First-principles data

| Crystal | Symmetry | System | Theory | Remark | Result | measured |
|---|---|---|---|---|---|---|
| Cu2MnSnSe4 | Amm2 | - | CHGNet 0.3.0 (machine-learned potential) | - | cell volume per atom 24 Å³ per atom | - |
| HfTiC2 | Cm | - | PET-OMAD-S (machine-learned potential) | - | K_0 246 GPa | - |
| CrNiF4 | Cmmm | - | DFT-PBEsol | not the ground state | net magnetic moment μ 0.8 μB/atom | - |
| B1 NaCl | - | +3% uniaxial strain along [111] | PBE+D3 | - | calculated minimum direct band gap 4.958 eV | unstrained NaCl (NaCl type, Fm-3m): band gap 8.5 eV |
| MgSnN2 | R3m | +3% biaxial strain in the (11-20) plane | PET-MAD-S 1.6 (machine-learned potential) | - | E_strain 19.38 meV atom⁻¹; average in-plane stress (σ_xx + σ_yy)/2 (tensile > 0) 7.184 GPa | - |
| Sn3PbSeS3 | P4/mmm | - | SevenNet-l3i5 (machine-learned potential) | - | cell volume per atom 26 Å³ per atom | - |
| WO3 | Pm-3m | +1.6% uniaxial strain along [001] | DFT (LDA) | - | crystallographic density D_x 6.996 g/cm^3; average nearest-neighbor distance 1.899 Å; shortest W nearest-neighbour distance 1.891 Å; largest W–ligand distance in the first coordination shell 1.923 Å; mean transverse normal strain -0.104 % | unstrained WO3 (P21/c): density 7.27 g/cm³ (X-ray density) |
| Pb2ZrTiO6 | R3m | - | SevenNet-0 (machine-learned potential) | - | cell volume per atom 14 Å³ per atom | - |
| AlW2Mo3 | Pm | - | PET-MAD-S 1.6 (machine-learned potential) | - | cell volume per atom 16 Å³ per atom | - |
| ScVZn2 | P4/mmm | spins ferromagnetic | SCAN | - | electronic DOS in a window of about ±0.4 eV centered on the Fermi energy 0.567 states/eV per atom; near-E_F spin polarization -14.94 %; maximum local spin moment 2.031 Bohr magnetons | - |
| ordered Al0.5Ga1.5O3 | Cm | +0.75% biaxial strain in the (001) plane | DFT-PBEsol | - | a-axis lattice constant 12.24 Å; unit-cell parameter b 3.029 Å; unit cell dimension c 5.751 Å; crystallographic density D_x 5.334 g/cm^3; average nearest-neighbor distance 1.861 Å; shortest O nearest-neighbour distance 1.834 Å | - |
| GaAl3As3Sb | Cm | +4.5% shear strain between [001] and [010] | HSE06@PBE | - | calculated energy gap 1.3 eV | - |